{"compound": "rhombohedral PtAg intermetallic", "space_group": "R-3m", "system": "(10-11) facet, 9.6 Å film", "method": "MS-PBEl", "average DOS within approximately ±0.2 eV of the Fermi level [states/eV per atom]": 0.737}
{"compound": "hexagonal Hf3C (hafnium carbide)", "space_group": "P6_322", "method": "HSE12", "average DOS within approximately ±0.4 eV of the Fermi level [states/eV per atom]": 0.524}
{"compound": "tetragonal Al2Ir2Mn2VTa", "space_group": "P-4m2", "method": "LDA", "average DOS within approximately ±0.4 eV of the Fermi level [states/eV per atom]": 0.359}
{"compound": "tetragonal Au2PdSn intermetallic", "space_group": "I-4m2", "system": "(100) facet, 8.2 Å film", "method": "HSE", "calculated energy band gap [eV]": 0.00}
{"compound": "rhombohedral AgCu2Al4 intermetallic", "space_group": "R-3m", "system": "neutral V_Cu, 28-atom cell", "method": "HSE", "average DOS within approximately ±0.4 eV of the Fermi level [states/eV per atom]": 0.253}
{"compound": "tetragonal Zr2PdNi3In2 intermetallic", "space_group": "P-4m2", "system": "Hf_Zr, 1 in 8", "method": "HSE", "substitution energy [eV]": 0.06}
{"compound": "tetragonal MgPt2 intermetallic", "space_group": "I4_1/amd", "system": "neutral V_Pt (next to 6 Mg and 6 Pt), 24-atom cell", "method": "r2SCAN+SOC", "average DOS within approximately ±0.4 eV of the Fermi level [states/eV per atom]": 0.501}
{"compound": "tetragonal La2BiO2 (lanthanum bismuth oxide)", "space_group": "I4/mmm", "system": "Li_Bi, 1 in 5", "method": "GGA-PBEsol", "average DOS within approximately ±0.4 eV of the Fermi level [states/eV per atom]": 0.179}
{"compound": "orthorhombic BaCaCdAs2 (barium calcium cadmium arsenide)", "space_group": "Cmc2_1", "system": "(100) facet, 6.6 Å film", "method": "HISS", "electron affinity (EA) [eV]": 3.02}
{"compound": "monoclinic Ga2AlP3 (gallium aluminum phosphide)", "space_group": "Pm", "system": "Si_Al (site 1 of 2), 1 in 4", "method": "PET-OMAD-S (machine-learned potential)", "substitution energy [eV]": 0.82}
{"compound": "hexagonal Mn12Cu11AuGa12 intermetallic", "space_group": "P-62m", "method": "LDA", "average DOS within approximately ±0.4 eV of the Fermi level [states/eV per atom]": 0.629, "spin polarization near EF [%]": -32.45, "largest single-site spin moment (m_max) [Bohr magnetons]": 2.687}
{"compound": "orthorhombic Ga2SiO", "space_group": "Fdd2", "method": "r²SCAN", "cell length c [Å]": 10.49, "mass density [g cm⁻³]": 4.592, "mean nearest-neighbour (NN) spacing [Å]": 2.147, "average distance between Si and its 4 nearest neighbours [Å]": 2.363}